## Ba2 O5 Sc2(10-1) (space group C2/c), top layer Ba, then 2 O, from the bulk band edges
r2SCAN results
electron affinity χ: -0.2 eV

## La1 O9 Ta3(010) (space group Pnma), top layer half a layer of LaO3, then 2 O
r2SCAN results
surface energy per unit area: 1.3 J m-2